Calculated properties

* amorphous gallium zinc oxide with an atomic Ga:Zn ratio of 2:1, O atom (bonded to 2 Ga and 1 Zn; 3.55 Å from the defect) at interstitial H (charge -1; as a hydroxyl; nearest metals Zn at 2.3 Å, Ga at 2.4 Å, Ga at 2.5 Å, Ga at 2.7 Å and Ga at 2.8 Å): LAK on r2SCAN geometries (remark: such values missed their lab check; a learned potential made the glass; metals trap two of the electrons; includes a lasting rearrangement of the glass) oxygen-17 quadrupolar coupling C_Q 3.53 MHz
* second transition state for hydrolysis of the Ge–O bond in the GeO2 cluster model Ge(OH)3-OGe(OH)3 in water, 6 further explicit waters, in pure water, associative path; at this point: H transfer: ωB97M-V/SMD//B3LYP-D4 Wiberg bond index of the Ge–O bond to the leaving group 0.68, IAO atomic charge at the Ge centre 1.72 e, IAO charge on the leaving O -0.95 e
* [Ce(CHO2)(H2O)7]2+ cation in aqueous media, dodecahedral, doublet, ligand bound by 1 carboxyl O; ligand, in any protonation state: formate: B3LYP-D4/C-PCM with no outer waters Ce–O(carboxyl) bond length 2.433 angstrom, shortest Ce–OH2 bond length 2.545 angstrom, maximum Ce–O(water) bond length 2.616 angstrom
* reaction Rh(cyclo[CH2CH2CHCHCH2CHCHCH])(EtCp)* → Rh(EtCp)* + cyclo[CH2CH2CHCHCH2CHCHCH]* on Rh(100): rev-vdW-DF2 (remark: close to its periodic image, so may depend on the cell's size; the barrier may be far too high, as the path may not begin at the reactant's lowest pose; the path may not begin at the reactant's pose; DFT didn't follow the whole path; the saddle is mainly another motion than the bond's breaking) Rh–C distance in the transition state, breaking bond 2.53 angstrom, rigid-slab imaginary frequency at the first-order saddle point, given as a positive number 12 cm-1, Bader charge on the adsorbate in the transition state (net) -0.40 e, ΔE_ZPE‡ for the forward reaction 0.03 eV
* zinc-blende GaAs, N interstitial defect, q = +1, point group Cs: HSE06 at r2SCAN's lattice (remark: the structure may be metastable in r2SCAN) N-Ga bond distance at the defect in the 64-site cell with one k-point 1.845 angstrom
* NiSi(010) (clean surface, Pnma indexing, b = shortest axis), surface Ni atom (bonded to 4 Si, and to S of the adsorbate; 0.3 Å above the adsorbate-free surface's top heavy atom) beside intact adsorbed BuSH, surface coverage 0.89 nm⁻²: r2SCAN on r2SCAN+rVV10 geometries (remark: the thin slab distorts; the surface is metastable, as it has a lower form; at best metastable, as a reacted form is lower) Ni Bader charge (ground state) -0.34 e, QTAIM charge of Ni in the presence of the core hole, including the hole's charge 0.01 e
* bare a-Al2O3, S atom (in C2H5S; bonded to C, and to Al of the surface) of reacted EtSH (split into C2H5S (on Al) and H (on O)), surface coverage 0.90 nm⁻²: r2SCAN on r2SCAN+rVV10 geometries (remark: one small patch, and a learned potential made the glass; other products may be lower) S Bader charge (ground state) -0.81 e, QTAIM charge of S in the presence of the core hole, including the hole's charge -0.40 e, increase in the adsorbate's Bader electron population with the core hole (an overestimate of the charge transfer) 0.16
* NH2 adsorbed on the Ir(211) surface precovered with 12.8 × 10^14 F atoms/cm², slab area 1.09 × 10⁻¹⁴ cm² per cell: RPBE//rev-vdW-DF2 (remark: the same calculation in rev-vdW-DF2 missed its lab check on clean surfaces; the layer rearranges into a higher form than its reference, and a lower one may exist) formation energy with NH3(g) and H2(g) as reference states -0.03 eV, change in adsorption energy relative to the clean surface (positive = weaker binding) 0.80 eV
* non-crystalline GeSe2, reaction Se-Se + HCl → Se-Cl + H-Se of one molecule with one Se-Se bond, at one 2.44 Å bond picked as typical, with the attacked Se bonded to 1 Ge and 1 Se, and the leaving Se to 1 Ge and 1 Se at an angle of 93° to the bond: r2SCAN on r2SCAN+rVV10 geometries (remark: barely checked against measurements; a learned potential made the glass; other bonds change too; probably about 0.2 eV too low, to judge by coupled cluster on molecules; the gap nearly closes, so one determinant may be unreliable) barrier height ΔE‡ relative to the infinitely separated molecule and glass 1.92 eV, transition-state energy above the molecule's lowest state beside the bond 2.15 eV
* the aqueous cleavage of the Si-Ge bond of Si(GeH3)(OH)2-GeH3 (a cluster model of SiGe) by HF, 6 further explicit waters, etchant at 1 mol/L, associative path: r2SCAN-D4/SMD//B3LYP-D4 (remark: this method missed its lab check) Gibbs free energy of the reactant complex relative to the separated reactants at 25 °C 8.3 kJ mol⁻¹, activation free energy from the separated reactants to the first transition state (Si–F bond formation) at 25 °C 48.5 kJ mol⁻¹, G(first intermediate, adduct) − G(separated reactants) at 25 °C 32.9 kJ mol⁻¹, Gibbs energy at 25 °C of the second transition state, where the silicon–germanium bond breaks, referenced to infinitely separated reactants 40.4 kJ mol⁻¹, G(INT2) − G(separated reactants) at 25 °C (bond broken, new group on the center) 20.3 kJ mol⁻¹, Gibbs free energy change at 25 °C from the isolated reactants to the third transition state (transfer of hydrogen) 18.9 kJ mol⁻¹
* amorphous gallium zinc oxide with an atomic Ga:Zn ratio of 1:2, H atom (of a hydroxyl; nearest O at 0.984 and 1.89 Å; its O has Ga at 1.91 Å (which has 4 O), Zn at 2.02 Å (4 O)) at interstitial H (charge +1; as a hydroxyl; nearest metals Ga at 2.5 Å, Zn at 2.5 Å, Zn at 2.8 Å, Ga at 3.0 Å and Zn at 3.3 Å): r2SCAN (remark: such values missed their lab check, which had only other elements; a learned potential made the glass; includes a lasting rearrangement of the glass) ²H quadrupole coupling constant C_Q 0.236 MHz, quadrupolar asymmetry 0.11
* bare (10-10)-oriented GaN surface, ordered monolayer of the carboxylic acid C8H8O2 (R-COOH → RCOO* + H*, R = benzyl, H* on a surface anion): BEEF-vdW on rev-vdW-DF2 geometries (remark: not checked against measurements; a small difference, which magnifies errors) ΔE per added molecule (2.43 → 3.04 molecules/nm², ΔE < 0 favorable) -3.9 eV, ΔE per added molecule (3.04 → 4.06 molecules/nm², ΔE < 0 favorable) -2.0 eV
* Ga3≡N• dangling bond near the HfO2/GaN(0001) interface, 1.2 Å into the GaN from interface 2, the N face, (000-1), of GaN against HfO2, total charge +1, reaction: among the atoms of N-H + H on an anion, a step that breaks N-H and O-H and forms N-H and O-H: r2SCAN (remark: one path at one site in one model; not checked against measurements) reaction energy ΔEr (EFS − EIS) 0.00 eV
* 4H-SiC in P63mc, As-Cl pair (As(Si)–Cl(C)), hk pair with h on the Si sublattice and k on the C sublattice, net magnetic moment 1 μB when the charge is +3 and 0 μB when it is +2: HSE06 (remark: the pair isn't bound at some charges; such values missed their lab check) reorganisation energy λ for q = +3, starting at the q = +2 equilibrium geometry 0.53 eV, SHR in charge state +3, from the geometry of charge state +2 18, effective mode energy in charge state +3, one-dimensional +3/+2 configuration coordinate 26 meV, reorganisation energy λ for q = +2, starting at the q = +3 equilibrium geometry 0.51 eV, SHR in charge state +2, from the geometry of charge state +3 13, effective mode energy in charge state +2, one-dimensional +3/+2 configuration coordinate 35 meV
* amorphous HfO2 on an amorphous InGaZn4O7 substrate, O vacancy with added H (charge +3; 1.0 Å into the amorphous HfO2 from the interface; nearest its centre are H at 0.0 Å, O at 1.0 Å and O at 1.7 Å) in a stack: PBEsol on HSE06 geometries (remark: atoms' shifts narrowly missed their lab check; one small model of the interface; includes a wider rearrangement of the stack; atoms move off their sites; the passivant doesn't stay bonded at the defect) defect-induced initial-state Hf 4f core-level shift for one atom 2.7 Å from the defect center 0.45 eV, defect-induced initial-state O 1s core-level shift for one atom 2.7 Å from the defect center 0.21 eV, defect-induced initial-state Zn 2p core-level shift for one atom 2.7 Å from the defect center 0.48 eV, defect-induced initial-state O 1s core-level shift for one atom 2.9 Å from the defect center 0.59 eV, defect-induced Hf 4f BE shift without final-state effects (one atom 3.1 Å from the defect center, lower signed value of the 2 site types there) 0.11 eV, initial-state Hf 4f core-electron binding energy shift (ΔCEBE) induced by the defect on one atom lying 3.1 Å from its centre, the higher in value of 2 classes at that radius 0.46 eV
* S-doped Ge (Fd-3m, 6.8×10²⁰ cm⁻³, 1.56 at.% substitutional S), periodic arrangement of neutral dopant atoms, undoped bulk r2SCAN cell dimensions, without spin-orbit coupling, E_CBM evaluated at L: LAK on r2SCAN geometries (remark: not checked against measurements; its carriers are neither clearly free nor bound) doping-induced energy shift of the bottom level of the split CB edge manifold -0.755 eV, unfolded spectral weight of the lowest component of the split conduction band minimum 12 %, doping-induced shift of the second-lowest level of the split conduction band edge -0.035 eV, spectral weight of the second-lowest sublevel of the split CBM 79 %